Simulation summary

Task: estimate the r2SCAN result for Sc3Pd4Ga in P4/mmm.
Answer: interband ε2 (3 eV) 7.3 and interband ε2 (5 eV) 13

Task: estimate the r2SCAN result for Ni3Si2 in Pnma.
Answer: interband ε2 (0.5 eV) 100, interband ε2 (0.75 eV) 55, interband ε2 (1 eV) 30, interband ε2 (1.25 eV) 22, interband ε2 (1.5 eV) 20 and interband ε2 (2 eV) 15

Q: What does r2SCAN give for CuGaAl4 in C2/m?
A: The interband ε2 (0.5 eV) is 152, the interband ε2 (0.75 eV) is 82, the interband ε2 (1 eV) is 73, the interband ε2 (1.25 eV) is 47, the interband ε2 (1.5 eV) is 35 and the interband ε2 (2 eV) is 29.

Q: What does r2SCAN give for Sr4Pd3Sn in Pmm2?
A: The interband ε2 (0.5 eV) is 40, the interband ε2 (0.75 eV) is 28, the interband ε2 (1 eV) is 17, the interband ε2 (1.25 eV) is 14, the interband ε2 (1.5 eV) is 14 and the interband ε2 (2 eV) is 11.

Q: What does r2SCAN give for LaSc2MgAu4 in R-3m?
A: The interband ε2 (0.5 eV) is 87, the interband ε2 (0.75 eV) is 58, the interband ε2 (1 eV) is 61, the interband ε2 (1.25 eV) is 48, the interband ε2 (1.5 eV) is 22 and the interband ε2 (2 eV) is 8.7.

Q: What does r2SCAN give for YSc3Rh2 in Pmc2_1?
A: The interband ε2 (0.5 eV) is 60, the interband ε2 (0.75 eV) is 39, the interband ε2 (1 eV) is 26, the interband ε2 (1.25 eV) is 26, the interband ε2 (1.5 eV) is 24 and the interband ε2 (2 eV) is 16.

Q: What does r2SCAN give for PrCd2 in P6/mmm?
A: The interband ε2 (3 eV) is 13 and the interband ε2 (5 eV) is 7.2.

Q: What does r2SCAN give for LaRuIn in C2/m?
A: The interband ε2 (3 eV) is 13 and the interband ε2 (5 eV) is 9.1.

Q: What does r2SCAN give for Sc3PtGa2 in P4/mmm?
A: The interband ε2 (3 eV) is 13 and the interband ε2 (5 eV) is 12.

Task: estimate the r2SCAN result for AgZn2Ga3 in Fddd.
Answer: interband ε2 (0.5 eV) 99, interband ε2 (0.75 eV) 55, interband ε2 (1 eV) 34, interband ε2 (1.25 eV) 30, interband ε2 (1.5 eV) 39 and interband ε2 (2 eV) 31

Q: What does r2SCAN give for Rh2AuAl3 in P4/mmm?
A: The interband ε2 (0.5 eV) is 51, the interband ε2 (0.75 eV) is 46, the interband ε2 (1 eV) is 41, the interband ε2 (1.25 eV) is 28, the interband ε2 (1.5 eV) is 22 and the interband ε2 (2 eV) is 8.5.

Task: estimate the r2SCAN result for Sc2Mg3Zr2 in Cmmm.
Answer: interband ε2 (0.5 eV) 97, interband ε2 (0.75 eV) 55, interband ε2 (1 eV) 48, interband ε2 (1.25 eV) 41, interband ε2 (1.5 eV) 40 and interband ε2 (2 eV) 25